Simulation summary

Within r²SCAN, lanthanum yttrium hydride (LaY2H4) [R-3m] is found to have a formation energy of -0.66 eV/atom.
UGeN [Cmcm] was studied in GGA-PBE, where its formation energy equals -0.93 eV/atom.
Within r2SCAN+U, YMnO3 [P21/m] is found to have a formation energy of -2.99 eV/atom.
the Hf-Ni-Be compound Hf2Ni21Be6 [Fm-3m] was studied in r²SCAN, where its formation energy equals -0.22 eV/atom.
the Co-Ni-Pt compound Co2NiPt [P4/mmm] was studied in r²SCAN, where its formation energy equals -0.10 eV/atom.
cesium silver chloride (CsAgCl3) [I4/mmm] was studied in r²SCAN, where its formation energy equals -1.34 eV/atom.
Rb2TlTaS4 [Ama2] was studied in r2SCAN+rVV10, where its formation energy equals -1.24 eV/atom.
Within r2SCAN+rVV10, potassium zinc selenide (K2ZnSe2) [Ibam] is found to have a formation energy of -1.23 eV/atom.
Within GGA-PBE, vanadium molybdenum carbide (VMoC2) [R-3m] is found to have a formation energy of -0.14 eV/atom.
Within r²SCAN, Lu2Sn2O7 [Fd-3m] is found to have a formation energy of -2.79 eV/atom.
cesium lithium magnesium iodide (CsLiMgI4) [I222] was studied in r²SCAN, where its formation energy equals -1.45 eV/atom.
sodium plutonium fluoride (Na2PuF6) [P3] was studied in r²SCAN, where its formation energy equals -3.55 eV/atom.
copper magnesium hafnium telluride (Cu2MgHfTe4) [Cmm2] was studied in HSEsol, where its formation energy equals -0.62 eV/atom.
sodium calcium tantalum nitride (NaCa3TaN4) [P-1] was studied in GGA-PBE, where its formation energy equals -1.01 eV/atom.
Y2TiB4N [P6_3/mmc] was studied in r²SCAN, where its formation energy equals -1.03 eV/atom.
α-manganese molybdate [C2/m] was studied in r2SCAN+U, where its formation energy equals -2.05 eV/atom. Measurements on MnMoO4 (C2/m) find a formation enthalpy of -284.8 kcal/mol (298 K, solution calorimetry).
LiCaF3 [Pnma] was studied in r2SCAN+rVV10, where its formation energy equals -3.83 eV/atom.
Mg5ZnBi4 [P3m1] was studied in HSE06+D3, where its formation energy equals -0.25 eV/atom.
Within GGA-PBE, CsNi2Te2 [I4/mmm] is found to have a formation energy of -0.39 eV/atom.
Within r2SCAN+U, yttrium manganese osmium oxide (YMnOsO6) [P312] is found to have a formation energy of -2.24 eV/atom.
Within r2SCAN+U+rVV10, Rb3Mn2F9 [R-3m] is found to have a formation energy of -2.94 eV/atom.
Within DFT-LDA, KZnBi [P-6m2] is found to have a formation energy of -0.27 eV/atom.
VMnB [P-62m] was studied in r²SCAN, where its formation energy equals -0.54 eV/atom.
Sr3N2Te [Pnma] was studied in r²SCAN, where its formation energy equals -1.08 eV/atom.